Q: What does HSE06 give for the (001) surface of orthorhombic ordered Ta$_{0.25}$Nb$_{0.75}$O$_{2}$ in Immm (10.5 Å thick film)?
A: The work function is 3.71 eV.

Q: What does vdW-DF3-opt2 give for the (001) surface of orthorhombic ordered K$_{0.5}$Li$_{0.5}$CuBr$_{2}$ in I222 (12.5 Å thick film)?
A: The ionization potential is 5.63 eV.

Q: What does r2SCAN give for an isolated sheet of H$_{2}$P$_{2}$ZrO$_{6}$?
A: The electron affinity is 1.98 eV.

Task: estimate the rev-vdW-DF2 result for tetragonal Zr$_{2}$AsN in P4/mmm.
Answer: density of states within about 0.2 eV of the Fermi level 0.445 states/eV per atom and mean Fermi velocity 7.243 10⁵ m/s

Q: What does optB88-vdW give for the (010) surface of monoclinic FeIr$_{4}$Rh$_{3}$ in C2/m (5.4 Å thick film)?
A: The work function is 4.76 eV.

Task: estimate the r2SCAN result for rhombohedral PbSnSSe in R3m.
Answer: formation energy -0.55 eV per atom

Q: What does r2SCAN give for the (11$\bar{2}$0) surface of trigonal LuCuZnAs$_{2}$ in P3m1 (4.0 Å thick film)?
A: The electron affinity is 3.28 eV.

Task: estimate the PET-MAD-S 1.6 (machine-learned potential) result for La8Sb2Te4SeS in C2/m.
Answer: bulk modulus 58 GPa